FeLi2O3 (Cc, no. 9); HSE06 hybrid DFT; formation enthalpy -1.75 eV atom⁻¹
Li5Ta2S7 (Cm), no spin; r2SCAN meta-GGA; formation enthalpy -1.29 eV atom⁻¹
Hf8B2As2Te5 (R-3m); r2SCAN+rVV10; formation enthalpy -0.91 eV atom⁻¹
H3Br3O2 (P1, no. 1); optB86b-vdW; formation enthalpy -0.50 eV atom⁻¹
nickel ferrite (NiFe2O4) (P-1, no. 2); r2SCAN+U; formation enthalpy -1.57 eV atom⁻¹ [experiment: NiFe2O4 (trevorite, Fd-3m): formation enthalpy -1070.5 kJ/mol (298 K)]
Fe2MnAs (Fm-3m, no. 225); GGA-PBE; formation enthalpy -0.03 eV atom⁻¹
Cs3Bi2 (P63mc); GGA-PBEsol; formation enthalpy -0.37 eV atom⁻¹
RhNiBa2O6 (R-3m, no. 166); r2SCAN+U; formation enthalpy -1.90 eV atom⁻¹
silicon-II; r2SCAN meta-GGA; formation enthalpy 0.43 eV atom⁻¹
W9Ce2O27 (Pmmm, no. 47); r2SCAN meta-GGA; formation enthalpy -2.50 eV atom⁻¹
CuNi2O3 (C2/m); r2SCAN+U; formation enthalpy -1.07 eV atom⁻¹
RuMnLiBr6 (P312, no. 149); r2SCAN+U+rVV10; formation enthalpy -0.98 eV atom⁻¹
CsKHgCl4 (Ama2); r2SCAN+rVV10; formation enthalpy -1.68 eV atom⁻¹
BaCa2Lu2O6 (Cmcm); r2SCAN meta-GGA; formation enthalpy -3.42 eV atom⁻¹
cadmium metasilicate (CdSiO3) (R-3, no. 148); r2SCAN meta-GGA; formation enthalpy -2.21 eV atom⁻¹ [experiment: CdSiO3 (phase not stated): formation enthalpy -1189 kJ/mol (298 K)]
Tl4CsF5 (R-3m, no. 166); HSE06 hybrid DFT; formation enthalpy -1.88 eV atom⁻¹
BaSrAuN (Cmcm); r2SCAN+rVV10; formation enthalpy -0.76 eV atom⁻¹
InAl3P4 (P63mc); HSE06 hybrid DFT; formation enthalpy -0.63 eV atom⁻¹
PdGd2O4 (I4/mmm, no. 139); r2SCAN+rVV10; formation enthalpy -2.83 eV atom⁻¹
CsNaO (R-3m); rev-vdW-DF2; formation enthalpy -1.23 eV atom⁻¹
K3Mn2SbO6 (C2/m); r2SCAN+U; formation enthalpy -1.88 eV atom⁻¹
MnOF (I-42d); r2SCAN+U; formation enthalpy -2.39 eV atom⁻¹
TiWP2 (P-6m2); GGA-PBE; formation enthalpy -0.83 eV atom⁻¹
OsZrTe (F-43m, no. 216); r2SCAN meta-GGA; formation enthalpy -0.55 eV atom⁻¹
beta-MnO2 (P42/mnm); r2SCAN+rVV10; formation enthalpy -2.08 eV atom⁻¹ [experiment: formation enthalpy -520.9 kJ/mol, or -1.8 eV/atom (pyrolusite, 298 K)]
Nb13Ti4 (I4/m, no. 87); r2SCAN meta-GGA; formation enthalpy 0.03 eV atom⁻¹
IrBa2H5 (P4/nmm, no. 129); GGA-PBE; formation enthalpy -0.56 eV atom⁻¹
tetragonal RuNb; GGA-PBE; formation enthalpy -0.19 eV atom⁻¹
In3Lu2 (P4/m, no. 83); r2SCAN meta-GGA; formation enthalpy -0.47 eV atom⁻¹
Fe2LuSi2 (I4/mmm, no. 139); GGA-PBE; formation enthalpy -0.66 eV atom⁻¹
Pt2Yb5 (C2/c, no. 15); r2SCAN meta-GGA; formation enthalpy -0.89 eV atom⁻¹
LiAlB2 (R3m); r2SCAN meta-GGA; formation enthalpy -0.15 eV atom⁻¹